crystal & space group & case & method & remark & result \\
\hline
Zr at the Σ7 (0001) twist grain boundary in hcp Ru & - & solute concentration at the boundary of 1 atom/1.33 nm² & r2SCAN & not checked against measurements & FS segregation energy with the solute in its most stable site on either fracture surface, substitutional site in bulk Ru as zero (negative = bound) -1.49 eV \\
a-InGaZnO (In:Ga:Zn = 1:1:2) & - & Ga atom (bonded to 4 O; 3.35 Å from the defect) at an O vacancy (charge 0; the missing O was bonded to 2 In and 1 Ga; nearest metals Ga at 1.5 Å, In at 1.7 Å, In at 2.2 Å, Ga at 3.3 Å and Ga at 3.5 Å) & HSE06 on r²SCAN geometries & such values missed their lab check; a learned potential made the glass & ⁷¹Ga NMR quadrupolar coupling parameter C_Q 25.0 MHz \\
platinum dialuminide & Fm$\bar{3}$m & Na diffusion via vacancies, Al sublattice, paired with V_Al, rich limits at the elemental references or the onset of spontaneous vacancy formation, other compounds not considered & RPBE on r²SCAN geometries & the same calculation in r2SCAN missed its lab check; diffusion in real samples may be far faster & E$_a$ for diffusion, equilibrium c$_v$, Pt-rich 1.33 eV; E$_a$ for diffusion, equilibrium c$_v$, Al-rich 2.65 eV \\
pristine GaN(10$\bar{1}$0) surface & - & reaction WF6 → WF5* + F* (dissociative adsorption), 0.99 nm² surface cell & RPBE//r²SCAN+rVV10 & not checked against measurements & ΔE$_{ads}$ before reaction (negative if bound) -0.74 eV; ΔE$_{rxn}$ from the separated reactants to the product -0.93 eV \\
AlI adsorbed on Al/Cu-terminated η2-CuAl(001) (axes b < c < a) & - & - & rev-vdW-DF2 & this method missed its lab check on binding energies & adsorption free energy in the harmonic approximation at 200 °C and 10 Pa -0.89 eV; adsorption free energy in the harmonic approximation at 300 °C and 10 Pa -0.64 eV; adsorption free energy in the harmonic approximation at 400 °C and 10 Pa -0.40 eV \\
pristine InAs(110) & - & In atom (in C2H6In; bonded to 2 C, and to As of the surface) of the adsorbed product of the step InMe3 → InMe2* + Me*, surface coverage 0.64 nm⁻² & r²SCAN ΔSCF on r²SCAN+rVV10 geometries & not checked against measurements; the product may have lower forms & In 3d5/2 core-level shift vs. In bonded to 3 C in gas-phase TMIn -0.86 eV; initial-state contribution to the In 3d5/2 core-level shift relative to In bonded to 3 C in gaseous InMe3 1.27 eV; final-state (screening) contribution to the In 3d5/2 core-level shift relative to In bonded to 3 C in gaseous InMe3 -2.13 eV \\
alpha-cristobalite SiO$_2$ (101) surface, single silanol coverage 4.9 /nm² & - & reaction O-Mn(EtCp)* + NH3 → O-Mn(NH2)* + EtCpH (co-reactant's ligand exchange; following O-H* + Mn(EtCp)2 → O-Mn(EtCp)* + EtCpH; the grafted Mn is bonded to one O and one OH of the surface), 1.63 nm² surface cell & RPBE//r²SCAN+rVV10 & not checked against measurements; other bonds change too & reaction energy from separated reactants to separated products -0.63 eV; E$_{rxn}$ with the gaseous product still adsorbed, relative to the separated reactants -0.70 eV; energy required to desorb the gaseous product 0.07 eV \\
reaction Ir(cyclo[CCH2CH2CHCHCH2CH2CH])(MeCp)* → Ir(MeCp)* + cyclo[CCH2CH2CHCHCH2CH2CH]* on Ir(111) precovered with 3.7 N per nm² & - & surface cell area 1.61 nm² & r²SCAN+rVV10//rev-vdW-DF2 & the same calculation in rev-vdW-DF2 missed its lab check on clean surfaces' barriers; an adsorbate's ring lies on the surface, and has nearly left its metal; DFT didn't follow the whole path & activation energy from the adsorbed reactant 1.98 eV \\
clean m-HfO$_2$($\bar{1}$11) & - & C atom (bonded to 3 H and N; C-N 1.44 Å; one of 7 alike) of intact adsorbed Sn(NMe2)4, surface coverage 0.76 nm⁻² & r²SCAN on r²SCAN+rVV10 geometries & - & Bader atomic charge q(C) in the electronic ground state 0.45 e; Bader charge of C with the core hole (hole charge included) -0.71 e; screening electrons gained by the adsorbate with the core hole (Bader count, which overstates charge transfer) 0.12; range (max − min) of C 1s shifts over like atoms in the initial-state approximation 0.42 eV \\
slab of Si(100)-(2×1) with each dimer atom capped by one H and HCl subsequently added at an areal density of 5.1 nm⁻² & - & recoil ejection of Cl from the surface, PKA: outermost Cl with 1 Cl–Si bond to the surface, direction: outward normal, cell: 1.18 nm², temperature: 0 K & r2SCAN & Bader's method divides the host's own bonds unreliably & average QTAIM charge of the Si atoms directly bonded to it before the impulse 1.86 e \\
wurtzite CdSe & P63mc & Te on Se's site & HSE06 & - & only stable charge state 0.00 e \\
vitreous InGaZnO$_4$ & - & reaction In-O + NH3 → In-NH2 + H-O of one molecule with one In-O bond, at one 2.27 Å bond picked for a low product, with the attacked In bonded to 5 O, and the leaving O to 1 Ga, 2 Zn and 1 In at angles of 90°, 95° and 118° to the bond, at the transition state & r²SCAN+rVV10 & a learned potential made the glass; other bonds change too; the attacked bond doesn't fully break & net atomic charge on the attacked In (Bader) 1.87 e; Bader charge q(O) of the leaving atom -1.29 e; QTAIM charge of the molecule's N atom -1.37 e; q$_{Bader}$(transferred H) 0.56 e \\